First-principles data

inverse spinel Zn2SnO4 (space group Imma, No. 74); hybrid DFT (HSE06); computed lowest direct bandgap 2.86 eV; theoretical density 6.39 g/cm^3; decomposition energy ΔE_d (compound minus competing phases) 19 meV/atom [lab value: Zn2SnO4 (spinel, Fd-3m): density 6.393 g/cm³ (X-ray density)]
CaFe3O5 (space group Cmcm); hybrid DFT (HSE06); computed lowest direct bandgap 0.98 eV
Dy2O2S (space group P-3m1, No. 164); r2SCANh (remark: 4f levels left out); computed lowest direct bandgap 4.33 eV; computed electronic band gap E_g with SOC included 3.95 eV
SrZnAsF (space group P4/nmm, No. 129); hybrid DFT (HSE06); computed lowest direct bandgap 1.50 eV; computed electronic band gap E_g with SOC included 1.40 eV; theoretical density 5.28 g/cm^3; decomposition energy ΔE_d (compound minus competing phases) -4 meV/atom
CaBi4O9 (space group P2/c, No. 13); hybrid DFT (HSE06); computed lowest direct bandgap 2.58 eV; theoretical density 8.20 g/cm^3
MgHgSn2P4 (space group I-4); HSEsol; computed lowest direct bandgap 1.35 eV; theoretical density 4.96 g/cm^3; decomposition energy ΔE_d (compound minus competing phases) 39 meV/atom
Sr4CaO5 (space group R-3m, No. 166); hybrid DFT (HSE06); computed lowest direct bandgap 4.98 eV; computed electronic band gap E_g with SOC included 4.80 eV
chalcopyrite LiAlTe2; hybrid DFT (HSE06); computed lowest direct bandgap 3.13 eV
Ba3Se2S (space group P-3m1, No. 164); hybrid DFT (HSE06); computed lowest direct bandgap 3.07 eV
In5SnSb3Te (space group P1); hybrid DFT (HSE06); computed lowest direct bandgap 0.31 eV
SnAs4O12 (space group Pbcn, No. 60); DFT (r2SCAN); computed lowest direct bandgap 3.14 eV
RbCuHfTe3 (space group Pnma); hybrid DFT (HSE06); computed lowest direct bandgap 0.59 eV; computed electronic band gap E_g with SOC included 0.39 eV; theoretical density 6.29 g/cm^3; decomposition energy ΔE_d (compound minus competing phases) 12 meV/atom
ilmenite NaBiO3; r2SCANh; computed lowest direct bandgap 2.69 eV; computed electronic band gap E_g with SOC included 2.61 eV; theoretical density 6.57 g/cm^3; decomposition energy ΔE_d (compound minus competing phases) -12 meV/atom [lab value: band gap 2.53 eV, density 6.5 g/cm³ (given as relative density)]
CuAl2Se3I (space group P1, No. 1); hybrid DFT (HSE06); computed lowest direct bandgap 3.01 eV; theoretical density 4.38 g/cm^3; decomposition energy ΔE_d (compound minus competing phases) 83 meV/atom
Ca4RuO6 (space group R-3c); hybrid DFT (HSE06); computed lowest direct bandgap 1.94 eV; computed electronic band gap E_g with SOC included 1.86 eV
LiGd4CuO8 (space group Cmmm, No. 65); hybrid DFT (HSE06); computed lowest direct bandgap 2.33 eV; computed electronic band gap E_g with SOC included 1.92 eV
K2BeO2 (space group P2_1/c, No. 14); hybrid DFT (HSE06); computed lowest direct bandgap 4.79 eV
calcite-type AlBO3 (space group R-3c); hybrid DFT (HSE06); computed lowest direct bandgap 8.07 eV
CaTi2SnO6 (space group Amm2, No. 38); r2SCANh; computed lowest direct bandgap 2.70 eV; computed electronic band gap E_g with SOC included 2.70 eV; theoretical density 4.56 g/cm^3; decomposition energy ΔE_d (compound minus competing phases) 46 meV/atom
Tl3TaO4 (space group P6_3, No. 173); r2SCANh; computed lowest direct bandgap 4.03 eV; computed electronic band gap E_g with SOC included 3.58 eV; theoretical density 7.13 g/cm^3; decomposition energy ΔE_d (compound minus competing phases) 50 meV/atom
CH2ClF (space group P2_1, No. 4); hybrid DFT (HSE06); computed lowest direct bandgap 7.74 eV
BeCdGe2Sb4 (space group I-4); hybrid DFT (HSE06); computed lowest direct bandgap 0.58 eV; computed electronic band gap E_g with SOC included 0.22 eV
RbSr(CO3)F (space group P-6m2, No. 187); hybrid DFT (HSE06); computed lowest direct bandgap 5.96 eV
Hf3Ni3Sb4 (space group I-43d); optB88-vdW; computed lowest direct bandgap 0.78 eV